First-principles data

Within r2SCAN+rVV10, PdS2 (C2/m) is found to have a nearest neighbours (S–S) of 2.08 Å and a nearest neighbours (Pd–S) of 2.35 Å.
ThCe2Si6 (P6/mmm) was studied in r2SCAN meta-GGA, where its sizes of spin moments (with spin-orbit coupling, Ce) equals 0.68 μB.
Hf6Zn5Ga (Immm) was studied in r2SCAN meta-GGA, where its states at the Fermi level equals 0.41 per eV per atom.
Within r2SCAN meta-GGA, Al3Pt2Ba (Cmcm) is found to have a reflectance (450 nm) of 46 %, a reflectance (550 nm) of 51 %, a reflectance (633 nm) of 53 % and a reflectance (650 nm) of 53 %.
Ba3TiNb2O9 (P-3m1) was studied in r2SCAN+U, where its mean Bader basin volume (Ba) equals 21.0 Å³, its mean Bader basin volume (Ti) equals 7.5 Å³, its mean Bader basin volume (Nb) equals 9.6 Å³ and its mean Bader basin volume (O) equals 12.5 Å³.
Ta2Al5Ge5 (Cmcm) was studied in r2SCAN meta-GGA, where its field gradient Vzz (Ta) equals -27.3 ×10²¹ V/m², its field gradient's asymmetry (Ta) equals 0.36, its quadrupole coupling size (Ta) equals 2091 MHz and its highest NQR line (Ta) equals 442 MHz.
TaBS (P-3m1) was studied in r2SCAN+rVV10, where its field gradient Vzz (Ta) equals -10.5 ×10²¹ V/m², its field gradient's asymmetry (Ta) equals 0.00, its quadrupole coupling size (Ta) equals 806 MHz, its highest NQR line (Ta) equals 173 MHz, its field gradient Vzz (B) equals -0.39 ×10²¹ V/m² and its field gradient's asymmetry (B) equals 0.00.
Sc2YLaS4 (P2/m) was studied in r2SCAN meta-GGA, where its absorption of a small sphere in water (400 to 700 nm) equals 55 μm²/μm³ and its absorption of a small sphere in water (700 to 1350 nm) equals 4.9 μm²/μm³.
Within r2SCAN shifted to the HSE06 gap, CuCa2LiN2 (P4_2/mnm) is found to have a refractive index at long wavelengths of 2.45, an electronic permittivity of 5.99, a refractive index at 589 nm of 2.87, a birefringence at long wavelengths of 0.086, a birefringence at 589 nm of 0.359 and an onset of direct absorption at 1 per μm of 2.16 eV.
K2TeCl4 (I4/mmm) was studied in r2SCAN+rVV10, where its energy above hull equals 50 meV/atom, its cohesive energy equals 2.95 eV/atom, its density equals 2.76 g/cm³ and its formation energy with spin-orbit coupling equals -1.584 eV/atom.
CoLaSi (P2_1/c) was studied in r2SCAN meta-GGA, where its elastic constant (C11) equals 109 GPa, its elastic constant (C12) equals 46.1 GPa, its elastic constant (C13) equals 55.5 GPa, its elastic constant (C22) equals 121 GPa, its elastic constant (C23) equals 60.8 GPa and its elastic constant (C33) equals 157 GPa.
Be13Gd (Fm-3c) was studied in r2SCAN meta-GGA, where its log moment slope with log volume equals 0.05 and its hydrostatic bulk modulus equals 112 GPa.